Simulation summary

With LAK on r2SCAN geometries, we obtain for an O atom (bonded to 2 Ga and 2 Zn; 2.67 Å from the defect) at interstitial H (charge -1; as a hydroxyl; nearest metals Ga at 2.4 Å, Ga at 2.6 Å, Zn at 2.9 Å, In at 2.9 Å and Zn at 3.0 Å) in InGaZnO₄ (amorphous) (remark: such values missed their lab check; a learned potential made the glass; it may ionize in a larger cell; metals trap two of the electrons, and in HSE06 such forms are almost never as stable as charge +1; includes a lasting rearrangement of the glass) an oxygen-17 quadrupolar coupling C_Q of -3.13 MHz.